CHGNet 0.3.0 (machine-learned potential) run on Ba₂SnTiO₆ (P4/mmm), under biaxial strain of -0.5% in the (110) plane finished: atomic volume = 14 Å^3/atom
PBEsol run on NaRhGe₃ (I4mm) finished: density of states within about 0.2 eV of the Fermi energy = 0.441 states/eV per atom, direction-averaged ωp = 5.772 eV, basal-plane Drude plasma energy ħω_p = 6.228 eV, c-axis unscreened plasma energy = 4.731 eV, product of resistivity and electron mean free path, averaged over directions = 11.19 10⁻¹⁶ Ω m², product of resistivity and electron mean free path in the ab plane = 9.765 10⁻¹⁶ Ω m²
PBE run on rock-salt SnSb (Fm-3m) finished: a = 6.181 Å, density = 6.763 g cm⁻³, average nearest-neighbour interatomic distance = 3.091 Å, shortest Sn nearest-neighbour distance = 3.091 Å, longest Sn–X distance (X = first-shell neighbor) = 3.091 Å [measured: a = 6.142 Å (cubic B1), density 6.94 g/cm³ (B1)]
rev-vdW-DF2 run on MgGe₂SnO₅ (P3m1) finished: ΔEf = -1.5 eV per atom